Computed values

| Crystal | System | Functional | Remark | Result |
|---|---|---|---|---|
| the aqueous conversion of [Bi(C3H4N2)(H2O)7]³⁺ (square antiprismatic, singlet, ligand bound by 1 ring N, protonated at ring N) to [Bi(C3H4N2)(H2O)5]³⁺ (pentagonal pyramidal, singlet, ligand bound by 1 ring N, protonated at ring N) | balanced by liquid water; ligand, in any protonation state: imidazole | ωB97M-V/SMD//B3LYP-D4 with 12 explicit outer waters and a learned potential's vibrations | not checked against measurements; unsure by about 10 kJ/mol | ΔG⦵ at 25 °C 24.0 kJ/mol |
| C11b MoSi2(110) / 4 atomic planes of hcp Ru(0001) / C11b MoSi2(110) junction | listed from the bottom up, matched at 1:3:1 surface cells, strained by up to 2.4%, close-packed rows parallel | r2SCAN | an idealized interface | net Bader charge per unit area on the bottom MoSi2 layer 3.7 e/nm²; Bader charge per area on the Ru (positive = electron loss) -7.3 e/nm²; net Bader charge per unit area on the top MoSi2 3.6 e/nm² |